Simulation summary

formula & space group & system & method & remark & result \\
\hline
Ba₆In₅N & R-3c & (11-20)-plane biaxial strain: -3.6%, cell clamped out of plane & DFT (PBE) & - & mean distance to the nearest neighbour 2.861 Å; shortest distance from N to its first shell of neighbours 2.724 Å; longest distance from N to its first shell of neighbours 2.762 Å \\
GeSi2N4 & Pm & +0.8% uniaxial strain along [001] & GFN1-xTB (tight binding) & - & mean electron effective mass 0.91 m_e \\
CsF₆Pb₂Tl & R3 & under biaxial strain of +0.5% in the (0001) plane & SevenNet-0 (machine-learned potential) & - & volume 23 Å³/atom \\
O₄RuTa & Cmmm & - & DFT (PBEsol) & - & density 8.631 g/cm³; mean distance to the nearest neighbour 1.997 Å; lattice constant a 6.490 Å; lattice constant b 6.600 Å; lattice constant c 3.108 Å; mean distance from the Ru site to its 6 nearest neighbours 2.008 Å \\
rock-salt YBi & Fm-3m & - & CHGNet 0.3.0 (machine-learned potential) & - & longitudinal speed of sound in a polycrystal 2.875 km/s; transverse speed of sound in a polycrystal 1.286 km/s; elastic Debye temperature 136.1 K \\
BaCO₃ & R3m & - & GW (G0W0@PBE) & - & calculated smallest direct gap 6.724 eV \\
fluorite-type Al₂Au & - & - & BLYP & without LO-TO splitting & highest zone-center phonon frequency 232 cm-1 \\
SeV & P6₃/mmc & in the unit cell of VP & DFT (PBE) & - & density of states within about 0.2 eV of the Fermi level 0.707 states/eV per atom; Drude plasma energy (mean over directions) 4.805 eV; Drude plasma energy (in the basal plane) 4.411 eV; Drude plasma energy (along c) 5.508 eV; resistivity times mean free path, ρλ (mean over directions) 9.360 10⁻¹⁶ Ω m²; resistivity times mean free path, ρλ (in the basal plane) 11.16 10⁻¹⁶ Ω m² \\